DFT results

Pd/Si-terminated Fe2P-type Pd2Si(0001) with one adsorbed O atom per cell (cut with its top layer 1.75 Å above the next (Pd/Si) layer, termination variant 1, 145 Å² surface cell) was studied in DFT (r2SCAN), where its mean Pd-O bond length at the interface with the substrate, added-atom bonds only equals 2.30 Å and its mean Si-O bond length at the interface with the substrate, added-atom bonds only equals 1.58 Å.

Within DFT (r2SCAN), wurtzite-structure BeO with 16.7% of its cation sites occupied by Zn (zero pressure, one Be₄₀Zn₈O₄₈ SQS, single-domain state) (remark: not checked against measurements) is found to have an elastic stiffness C11 of 382 GPa, an elastic stiffness C12 of 131 GPa, an elastic stiffness C13 of 105 GPa, an elastic stiffness C33 of 410 GPa and an elastic stiffness C44 of 114 GPa.

the tetragonal (P42/nmc) phase of ZrO₂ doped with Ca on 3.12% of cation sites, with 1.56% of the O sites vacant for charge compensation (in-plane lattice fixed to the polar phase's (111) plane at +2% biaxial strain, most stable orientation of this phase, one Zr₃₁CaO₆₃ special quasirandom structure) was studied in r2SCAN+rVV10 (remark: this method missed its lab check; the tetragonal cell is distorted, and is tetragonal only on average), where its total energy relative to the ferroelectric orthorhombic (Pca2_1) film equals 9.8 meV per formula unit.

Within hybrid DFT (HSE06), a nearest-neighbor Hᵢ–Oᵢ pair in alpha-quartz SiO₂ (P3₂21) (most favourable atomic arrangement for each defect charge) (remark: the supercell may bias an open shell's anisotropy; not checked against measurements) is found to have a lowest eigenvalue of the elastic dipole tensor in charge state 0 (positive for lattice expansion) of 2.1 eV, a second-largest principal component of the elastic dipole tensor for charge state 0 (positive if the defect expands the lattice) of 4.6 eV and a largest eigenvalue of the defect force-dipole tensor at charge 0 (positive when the defect expands the lattice) of 5.8 eV.